Ga2S2Te in I4_1md, no. 109
functional: DSH
strong-absorption edge at α = 10 × 10⁴ cm⁻¹: 3.821 eV
optical reflectance for 589 nm light: 18.33 %
refractive index at a wavelength of 589 nm: 2.497
optical extinction coefficient at a wavelength of 589 nm: 0.000
refractive index at a wavelength of 193 nm: 2.578
optical extinction coefficient at a wavelength of 193 nm: 1.917

HfZrSSe3 in Pm, no. 6
functional: OFR2
strong-absorption edge at α = 10 × 10⁴ cm⁻¹: 1.572 eV
optical reflectance for 589 nm light: 48.51 %
refractive index at a wavelength of 589 nm: 4.179
optical extinction coefficient at a wavelength of 589 nm: 2.376
refractive index at a wavelength of 193 nm: 1.710
optical extinction coefficient at a wavelength of 193 nm: 1.937

RbKCu2C4 in Pmmm, no. 47, 2/2 superlattice
functional: PBEsol
strong-absorption edge at α = 10 × 10⁴ cm⁻¹: 2.230 eV
optical reflectance for 589 nm light: 21.26 %
refractive index at a wavelength of 589 nm: 2.690
optical extinction coefficient at a wavelength of 589 nm: 0.222
refractive index at a wavelength of 193 nm: 1.545
optical extinction coefficient at a wavelength of 193 nm: 0.547

LaGaSe2 in Pmn21
functional: PBEsol
strong-absorption edge at α = 10 × 10⁴ cm⁻¹: 1.916 eV
optical reflectance for 589 nm light: 47.31 %
refractive index at a wavelength of 589 nm: 5.169
optical extinction coefficient at a wavelength of 589 nm: 1.087
refractive index at a wavelength of 193 nm: 1.335
optical extinction coefficient at a wavelength of 193 nm: 2.382

Mg2PN3 in Cmc21
functional: PBEsol
strong-absorption edge at α = 10 × 10⁴ cm⁻¹: 4.940 eV
optical reflectance for 589 nm light: 13.62 %
refractive index at a wavelength of 589 nm: 2.170
optical extinction coefficient at a wavelength of 589 nm: 0.000
refractive index at a wavelength of 193 nm: 2.610
optical extinction coefficient at a wavelength of 193 nm: 0.918

Mg2SnGeO6 in C2/m, no. 12, 1/1 superlattice
functional: revM11
strong-absorption edge at α = 10 × 10⁴ cm⁻¹: 10.64 eV
optical reflectance for 589 nm light: 5.534 %
refractive index at a wavelength of 589 nm: 1.615
optical extinction coefficient at a wavelength of 589 nm: 0.000
refractive index at a wavelength of 193 nm: 1.685
optical extinction coefficient at a wavelength of 193 nm: 0.000

LaGaTeSe in Pm, no. 6, 2/2 superlattice
functional: MS-PBEl
strong-absorption edge at α = 10 × 10⁴ cm⁻¹: 1.819 eV
optical reflectance for 589 nm light: 45.55 %
refractive index at a wavelength of 589 nm: 4.815
optical extinction coefficient at a wavelength of 589 nm: 1.249
refractive index at a wavelength of 193 nm: 1.111
optical extinction coefficient at a wavelength of 193 nm: 2.312

GeSeS in P-4m2, no. 115, 2/2 superlattice
functional: r2SCAN
strong-absorption edge at α = 10 × 10⁴ cm⁻¹: 3.258 eV
optical reflectance for 589 nm light: 24.05 %
refractive index at a wavelength of 589 nm: 2.910
optical extinction coefficient at a wavelength of 589 nm: 0.191
refractive index at a wavelength of 193 nm: 2.244
optical extinction coefficient at a wavelength of 193 nm: 1.828

AlGaS2Te in Imm2, 1 + 1 superlattice
functional: LDA
strong-absorption edge at α = 10 × 10⁴ cm⁻¹: 2.588 eV
optical reflectance for 589 nm light: 27.93 %
refractive index at a wavelength of 589 nm: 3.239
optical extinction coefficient at a wavelength of 589 nm: 0.087
refractive index at a wavelength of 193 nm: 2.029
optical extinction coefficient at a wavelength of 193 nm: 2.020

InN in P42/mnm
functional: GW (G0W0@HSE06)
remark: doubtful: the result may have an error that comes from the set-up or the analysis
strong-absorption edge at α = 10 × 10⁴ cm⁻¹: 1.931 eV

Cs3Rb3TeSe5 in P31m, no. 157, 1/1 superlattice
functional: rMGGAC
strong-absorption edge at α = 10 × 10⁴ cm⁻¹: 3.651 eV
optical reflectance for 589 nm light: 10.53 %
refractive index at a wavelength of 589 nm: 1.961
optical extinction coefficient at a wavelength of 589 nm: 0.010
refractive index at a wavelength of 193 nm: 1.672
optical extinction coefficient at a wavelength of 193 nm: 1.495

Zn2Cd2SeTe3 in R3m, no. 160, 4/4 superlattice
functional: PBEsol
strong-absorption edge at α = 10 × 10⁴ cm⁻¹: 2.142 eV
optical reflectance for 589 nm light: 31.48 %
refractive index at a wavelength of 589 nm: 3.498
optical extinction coefficient at a wavelength of 589 nm: 0.432
refractive index at a wavelength of 193 nm: 1.413
optical extinction coefficient at a wavelength of 193 nm: 2.317

Ge2SeTe in Pm, no. 6
functional: HSE06
strong-absorption edge at α = 10 × 10⁴ cm⁻¹: 1.154 eV
optical reflectance for 589 nm light: 42.90 %
refractive index at a wavelength of 589 nm: 4.417
optical extinction coefficient at a wavelength of 589 nm: 1.263
refractive index at a wavelength of 193 nm: 1.008
optical extinction coefficient at a wavelength of 193 nm: 2.366

Ga2Se2S in I4_1md, no. 109
functional: PBEsol
strong-absorption edge at α = 10 × 10⁴ cm⁻¹: 2.918 eV
optical reflectance for 589 nm light: 24.20 %
refractive index at a wavelength of 589 nm: 2.931
optical extinction coefficient at a wavelength of 589 nm: 0.115
refractive index at a wavelength of 193 nm: 1.779
optical extinction coefficient at a wavelength of 193 nm: 2.124

Al2SeSBrCl in Pm, no. 6, 1/1 superlattice
functional: PBEsol+D3
strong-absorption edge at α = 10 × 10⁴ cm⁻¹: 4.263 eV
optical reflectance for 589 nm light: 14.67 %
refractive index at a wavelength of 589 nm: 2.241
optical extinction coefficient at a wavelength of 589 nm: 0.000
refractive index at a wavelength of 193 nm: 2.027
optical extinction coefficient at a wavelength of 193 nm: 1.337

HfTiGe2O8 in I-4, no. 82, 1/1 superlattice
functional: PBEsol0
strong-absorption edge at α = 10 × 10⁴ cm⁻¹: 5.102 eV
optical reflectance for 589 nm light: 12.59 %
refractive index at a wavelength of 589 nm: 2.100
optical extinction coefficient at a wavelength of 589 nm: 0.000
refractive index at a wavelength of 193 nm: 2.549
optical extinction coefficient at a wavelength of 193 nm: 0.578

aluminum arsenide in P4_2/mnm, no. 136
functional: LDA
strong-absorption edge at α = 10 × 10⁴ cm⁻¹: 2.554 eV
optical reflectance for 589 nm light: 34.16 %
refractive index at a wavelength of 589 nm: 3.808
optical extinction coefficient at a wavelength of 589 nm: 0.130
refractive index at a wavelength of 193 nm: 1.137
optical extinction coefficient at a wavelength of 193 nm: 2.622
expt.: AlAs (zincblende, F-43m): refractive index 3.3 (wavelength between 540 and 590 nm)

Ag2SiTeSe2 in Cmc21
functional: B3PW91
strong-absorption edge at α = 10 × 10⁴ cm⁻¹: 2.747 eV
optical reflectance for 589 nm light: 25.56 %
refractive index at a wavelength of 589 nm: 3.045
optical extinction coefficient at a wavelength of 589 nm: 0.017
refractive index at a wavelength of 193 nm: 2.156
optical extinction coefficient at a wavelength of 193 nm: 1.844

B1 cadmium oxide
functional: mBEEF
strong-absorption edge at α = 10 × 10⁴ cm⁻¹: 2.337 eV
optical reflectance for 589 nm light: 19.44 %
refractive index at a wavelength of 589 nm: 2.508
optical extinction coefficient at a wavelength of 589 nm: 0.382
refractive index at a wavelength of 193 nm: 2.011
optical extinction coefficient at a wavelength of 193 nm: 0.700
expt.: refractive index 2.49 (monteponite (halite type), at 589 nm)

germanium diselenide in I-42d, no. 122
functional: MVS
strong-absorption edge at α = 10 × 10⁴ cm⁻¹: 3.027 eV
optical reflectance for 589 nm light: 21.20 %
refractive index at a wavelength of 589 nm: 2.707
optical extinction coefficient at a wavelength of 589 nm: 0.000
refractive index at a wavelength of 193 nm: 1.877
optical extinction coefficient at a wavelength of 193 nm: 1.704
expt.: GeSe2 (phase not stated): refractive index 2.83 (at 589 nm, middle principal value)

chalcopyrite copper aluminum disulfide
functional: r²SCANh
strong-absorption edge at α = 10 × 10⁴ cm⁻¹: 4.053 eV
optical reflectance for 589 nm light: 18.19 %
refractive index at a wavelength of 589 nm: 2.488
optical extinction coefficient at a wavelength of 589 nm: 0.000
refractive index at a wavelength of 193 nm: 2.334
optical extinction coefficient at a wavelength of 193 nm: 1.014
expt.: refractive index 2.4 (chalcopyrite)

Rb2CuAuC4 in P4/mmm, no. 123, 2/2 superlattice
functional: r2SCAN
strong-absorption edge at α = 10 × 10⁴ cm⁻¹: 2.342 eV
refractive index at a wavelength of 193 nm: 1.441
optical extinction coefficient at a wavelength of 193 nm: 0.438

rutile germanium dioxide in P4_2/mnm, no. 136
functional: HSEsol
strong-absorption edge at α = 10 × 10⁴ cm⁻¹: 6.031 eV
optical reflectance for 589 nm light: 9.689 %
refractive index at a wavelength of 589 nm: 1.904
optical extinction coefficient at a wavelength of 589 nm: 0.000
refractive index at a wavelength of 193 nm: 2.137
optical extinction coefficient at a wavelength of 193 nm: 0.202
expt.: refractive index 2.05 (tetragonal, rutile)

Be4CoAl in F-43m
functional: M08-SO
strong-absorption edge at α = 10 × 10⁴ cm⁻¹: 3.074 eV
optical reflectance for 589 nm light: 37.26 %
refractive index at a wavelength of 589 nm: 4.134
optical extinction coefficient at a wavelength of 589 nm: 0.000
refractive index at a wavelength of 193 nm: 2.645
optical extinction coefficient at a wavelength of 193 nm: 2.830